Computed values

According to r2SCAN ΔSCF on r2SCAN+rVV10 geometries, an N atom (in F2N; bonded to 2 F, and to Ge of the surface) of reacted NF3 (split into F2N (on Ge) and F (on Ge)) on H-terminated Ge(100)-(2×1) (one H per dimer atom) (θ = 0.78 nm⁻²) (remark: not checked against measurements; other products may be lower) has an initial-state part of the N 1s shift (relative to N bonded to 3 F in gaseous NF3) of -4.32 eV.